Calculated properties

Within optB86b-vdW on r2SCAN geometries, Cu on C's site in TiC (Fm-3m) (remark: not checked against measurements) is found to have a solution energy of Cu relative to bulk Cu and diamond of 3.27 eV.
Within RPBE on r2SCAN geometries, interstitial gold in TaSi<sub>2</sub> (P6<sub>2</sub>22, No. 180) (remark: not checked against measurements) is found to have an E<sub>sol</sub>(Au) vs. bulk Au of 4.55 eV.
One N2 molecule in hydrogenated amorphous silicon carbonitride (SiCN:H) with 39% H (modelled as Si36N22C28H54) (at one cell's lowest site, centred 2.2 Å from the nearest atom of the undisturbed glass, closest contact N to H 2.47 Å) was studied in rev-vdW-DF2 on r2SCAN+rVV10 geometries (remark: not checked against measurements; the glass is a bond-switching model), where its dissolution energy (referenced to the free gas, negative if favorable) equals -0.07 eV.
Within r2SCAN+rVV10 on r2SCAN geometries, a single Mo impurity atom in a borosilicate glass of composition four B to 15 Si (q = +3 e, Fermi level in mid-gap, arithmetic mean over the global-minimum sites of the cells) (remark: not checked against measurements; the glass is a bond-switching model) is found to have an incorporation energy with respect to bulk Mo of 8.75 eV and a solution energy (atomic Mo reference) of 2.77 eV.
Within r2SCAN+rVV10, one Kr atom in Al<sub>2</sub>O<sub>3</sub> in non-crystalline form (most favorable site in one cell, center to nearest glass atom 2.25 Å before insertion, shortest contact after insertion 2.58 Å for Kr–O) (remark: not checked against measurements; a learned potential made the glass) is found to have a dissolution energy (referenced to the free gas, negative if favorable) of 1.66 eV and a change in zero-point energy on dissolution of 0.02 eV.
Within RPBE on rescaled r2SCAN geometries, O trapped at a vacancy of Cu in CuAl2 (I4/mcm) (O next to 4 Al, including the vacancy's formation, O taken from H2O with release of H2, removed Cu referred to the pure element) (remark: not checked against measurements) is found to have a solution energy without ZPE correction of 0.01 eV and a dissolution energy with r2SCAN zero-point correction of -0.20 eV.
an Cs atom inserted into amorphous SiO<sub>2</sub> (q = +1 e, Fermi level in mid-gap, arithmetic mean over the global-minimum sites of the cells) was studied in r2SCAN+rVV10 on r2SCAN geometries (remark: not checked against measurements; a learned potential made the glass), where its incorporation energy with respect to bulk Cs equals -2.96 eV and its solution energy (atomic Cs reference) equals -3.73 eV.
Within r2SCAN+rVV10 on r2SCAN geometries, an additional Ga atom in phosphosilicate glass (PSG) containing one P atom for every eight Si atoms (charge state 0, averaged over the lowest-energy site in each cell) (remark: not checked against measurements; the glass is a bond-switching model) is found to have an incorporation energy with respect to bulk Ga of 2.06 eV and a solution energy (atomic Ga reference) of -0.97 eV.
Within PBEsol on r2SCAN geometries, Au on W's site in WN (Pm-3m) (rich limits set by the pure elements or spontaneous vacancies, ignoring other compounds) (remark: not checked against measurements) is found to have a defect formation energy of dissolved Au, W-rich chemical potentials, bulk Au reference of 5.13 eV and a defect formation energy of dissolved Au, N-rich chemical potentials, bulk Au reference of 4.04 eV.
Within DD-PBE0 on r2SCAN geometries, Be interstitial in hydrogenated amorphous silicon carbonitride (a-SiCN:H, 39 at.% H) (q = +1 e, Fermi level in mid-gap, arithmetic mean over the global-minimum sites of the cells) (remark: not checked against measurements; the glass is a bond-switching model; charge or spin leaves the guest in some cells) is found to have a solution energy (atomic Be reference) of -2.51 eV.
a single Ga impurity atom in H-free SiOC glass with 9% C (charge state 0, averaged over the lowest-energy site in each cell) was studied in DD-PBE0 on r2SCAN geometries (remark: not checked against measurements; the glass is a bond-switching model), where its solution energy (atomic Ga reference) equals -1.12 eV.
Within r2SCAN, Ta on Si's site in WSi2 (I4/mmm) (rich limits set by the pure elements or spontaneous vacancies, ignoring other compounds) (remark: not checked against measurements; may not be converged with the cell's size) is found to have a defect formation energy of dissolved Ta, W-rich chemical potentials, bulk Ta reference of 2.11 eV and a defect formation energy of dissolved Ta, Si-rich chemical potentials, bulk Ta reference of 2.58 eV.
Within optB86b-vdW on r2SCAN geometries, Si on C's site in V2AlC (P63/mmc) (remark: not checked against measurements) is found to have a solution energy of Si relative to bulk Si and diamond of 3.97 eV.
One NO molecule in a-SiC:H with 42 at.% H (modeled as Si<sub>40</sub>C<sub>44</sub>H<sub>60</sub>) (most favorable site in one cell, center to nearest glass atom 2.91 Å before insertion, shortest contact after insertion 2.60 Å for O–H) was studied in r2SCAN on r2SCAN+rVV10 geometries (remark: not checked against measurements; the glass is a bond-switching model; the search can miss sites where the gas takes an electron or reacts), where its dissolution energy (referenced to the free gas, negative if favorable) equals -0.14 eV.
Within RPBE on rescaled r2SCAN geometries, O trapped at a vacancy of Ni in Ni2Al3 (P-3m1) (O next to 4 Al, including the vacancy's formation, O taken from O2 gas, removed Ni referred to the pure element) (remark: not checked against measurements) is found to have a solution energy without ZPE correction of -1.08 eV and a dissolution energy with r2SCAN zero-point correction of -1.06 eV.
Interstitial Cl in ZrN (Fm-3m) (most stable site, Cl takes a site of N and pushes that atom out, Cl next to 4 N and 6 Zr, host N displaced off the lattice sites, Cl taken from Cl2 gas) was studied in RPBE on rescaled r2SCAN geometries (remark: not checked against measurements; the small cell strains the interstitial, raising its energy), where its solution energy without ZPE correction equals 6.63 eV and its dissolution energy with r2SCAN zero-point correction equals 6.68 eV.
an Co atom inserted into amorphous Si<sub>2</sub>N<sub>2</sub>O (q = -1 e, Fermi level in mid-gap, arithmetic mean over the global-minimum sites of the cells) was studied in r2SCAN (remark: not checked against measurements; a learned potential made the glass; the guest binds to a flaw of the glass in some cells; the glass settled further in some cells), where its incorporation energy with respect to bulk Co equals 2.42 eV and its solution energy (atomic Co reference) equals -2.20 eV.
Within PBEsol on rescaled RPBE geometries, interstitial oxygen in Co (P6<sub>3</sub>/mmc, No. 194) (ferromagnetic phase, O at its ground-state site, 6 Co in its first shell, O<sub>2</sub> gas as the oxygen source) (remark: the same calculation in RPBE missed its lab check on heats of solution) is found to have a solution energy without ZPE correction of -0.12 eV and a solution energy including RPBE zero-point energy of -0.09 eV.
Within RPBE on rescaled r2SCAN geometries, interstitial hydrogen in VC (Fm-3m, No. 225) (energetically preferred site, H with 1 neighboring C, referenced to H<sub>2</sub> gas) (remark: not checked against measurements; run without spin, though r2SCAN would give the crystal moments) is found to have a solution energy without ZPE correction of 1.71 eV and a dissolution energy with r2SCAN zero-point correction of 1.86 eV.
Within RPBE on rescaled r2SCAN geometries, interstitial hydrogen in VN (P-6m2, No. 187) (most favorable position, H surrounded by 3 V and 6 N atoms, with respect to H in gaseous H<sub>2</sub>) (remark: not checked against measurements) is found to have a solution energy without ZPE correction of 1.07 eV and a dissolution energy with r2SCAN zero-point correction of 1.24 eV.
One N2 molecule in amorphous SiO2 of low density (at one cell's lowest site, centred 3.29 Å from the nearest atom of the undisturbed glass, closest contact N to O 3.29 Å) was studied in r2SCAN on r2SCAN+rVV10 geometries (remark: not checked against measurements; the glass is a bond-switching model), where its dissolution energy (referenced to the free gas, negative if favorable) equals -0.08 eV.
Within r2SCAN, a titanium-for-silicon substitution in MoSi<sub>2</sub> (I4/mmm, No. 139) (chemical-potential range limited by precipitation of the pure elements or by vacancies forming spontaneously, without other compounds as competing phases) (remark: not checked against measurements; may not be converged with the cell's size) is found to have a defect formation energy of dissolved Ti, Mo-rich chemical potentials, bulk Ti reference of 0.13 eV and a defect formation energy of dissolved Ti, Si-rich chemical potentials, bulk Ti reference of 0.84 eV.
Within r2SCAN, an extra Mo atom in organosilicate glass (SiCOH) with one methyl group to three Si (charge +2, Fermi level at mid-gap, mean over cells' lowest sites) (remark: not checked against measurements; the glass is a bond-switching model) is found to have an incorporation energy with respect to bulk Mo of 5.66 eV and a solution energy (atomic Mo reference) of 0.05 eV.
Within r2SCAN+rVV10 on r2SCAN geometries, an Al atom inserted into amorphous Al<sub>2</sub>O<sub>3</sub> (q = +3 e, Fermi level in mid-gap, arithmetic mean over the global-minimum sites of the cells) (remark: not checked against measurements; a learned potential made the glass) is found to have an incorporation energy with respect to bulk Al of -2.22 eV and a solution energy (atomic Al reference) of -5.96 eV.
Within optB86b-vdW on r2SCAN geometries, interstitial tungsten in AlTiN<sub>2</sub> (I4<sub>1</sub>/amd, No. 141) (atomically ordered alloy) (remark: not checked against measurements; it pushes an atom of Al off its site) is found to have an E<sub>sol</sub>(W) vs. bulk W of 10.02 eV.
One Ar atom in AlN in non-crystalline form (most favorable site in one cell, center to nearest glass atom 1.45 Å before insertion, shortest contact after insertion 2.47 Å for Ar–Al) was studied in r2SCAN on r2SCAN+rVV10 geometries (remark: not checked against measurements; a learned potential made the glass; bonds of the glass change; counted from a lower form of the glass), where its dissolution energy (referenced to the free gas, negative if favorable) equals 3.03 eV.
Within rev-vdW-DF2 on r2SCAN+rVV10 geometries, one H2O molecule in amorphous HfAl2O5 (at one cell's lowest site, centred 0.94 Å from the nearest atom of the undisturbed glass, closest contact H to O 1.38 Å) (remark: not checked against measurements; a learned potential made the glass; bonds of the glass change; for the intact gas, which may also react with the glass; counted from a lower form of the glass) is found to have a dissolution energy (referenced to the free gas, negative if favorable) of -0.62 eV.
an extra Zn atom in amorphous MgAl2O4 (charge +1, Fermi level at mid-gap, mean over cells' lowest sites) was studied in DD-PBE0 on r2SCAN geometries (remark: not checked against measurements; a learned potential made the glass), where its solution energy (atomic Zn reference) equals -0.02 eV.
an extra Ga atom in FSG dielectric (SiOF) (7% F) (charge state 0, averaged over the lowest-energy site in each cell) was studied in HSE06 on r2SCAN geometries (remark: not checked against measurements; the glass is a bond-switching model), where its solution energy (atomic Ga reference) equals 0.00 eV.
Within r2SCAN, an extra Mo atom in amorphous Ru50Ta50 (relaxed from the largest voids, mean over sites) (remark: not checked against measurements; a learned potential made the glass) is found to have an incorporation energy with respect to bulk Mo of 0.59 eV and a saddle-point energy of the lowest-barrier hop relative to bulk Mo of 2.21 eV.
Within PBEsol on r2SCAN geometries, an extra Ge atom in amorphous Al2O3 (charge +4, Fermi level at mid-gap, mean over cells' lowest sites) (remark: not checked against measurements; a learned potential made the glass; this method may prefer other sites) is found to have an incorporation energy with respect to bulk Ge of 3.43 eV and a solution energy (atomic Ge reference) of -0.72 eV.
an Mo atom inserted into amorphous GeO<sub>2</sub> (q = +1 e, Fermi level in mid-gap, arithmetic mean over the global-minimum sites of the cells) was studied in r2SCAN (remark: not checked against measurements; a learned potential made the glass), where its incorporation energy with respect to bulk Mo equals -0.80 eV and its solution energy (atomic Mo reference) equals -6.42 eV.